Fe2Rh (Cmmm) | r2SCAN | CIELAB lightness L* 80 | CIELAB a* (+ red, − green) -1 | CIE b* 0.00 | CIELAB chroma 1
SrCa2TeO6 (P21/c, monoclinic) | r2SCAN | electron DOS effective mass 0.52 m_e | conduction-band effective DOS at 300 K 9.3e+18 cm^-3 | E_CB2 − E_CB1 0.19 eV | effective mass of a hole (m*h) 4.1 m_e | density of states effective mass of holes 4.6 m_e | NV (300 K) 2.5e+20 cm^-3
Ir5PtAl6 (Cmmm, orthorhombic) | r2SCAN | ΔEf -1.0 eV/atom
Y5Co5Ga (Cmcm) | r2SCAN | free-carrier plasma frequency 1.74 eV | root-mean-square Fermi velocity 2.01 ×10⁵ m/s | resistivity–mean free path product (ρλ) 38.0 ×10⁻¹⁶ Ω m² | plasma frequency along the direction where it is lowest 0.90 eV | maximum plasma frequency 2.60 eV | resistivity × MFP along the best axis 19.0 ×10⁻¹⁶ Ω m²
La5Au4Ga (P4/mmm, tetragonal) | r2SCAN | interband ε2 at 3 eV 5.7 | interband ε2 at 5 eV 8.3
Rb2ZnGeCl6 (R-3, rhombohedral) | HSE06 | calculated Eg^dir 3.61 eV | calculated band-gap energy (incl. SOC) 2.72 eV
MnIrGa (P-62m, hexagonal) | r2SCAN | free-carrier plasma frequency 3.32 eV | root-mean-square Fermi velocity 3.97 ×10⁵ m/s | resistivity–mean free path product (ρλ) 18.2 ×10⁻¹⁶ Ω m² | plasma frequency along the direction where it is lowest 2.46 eV | maximum plasma frequency 3.68 eV | resistivity × MFP along the best axis 14.7 ×10⁻¹⁶ Ω m²
BaSrPuO6 (P312, trigonal) | r2SCAN | volume per atom 18 Å^3/atom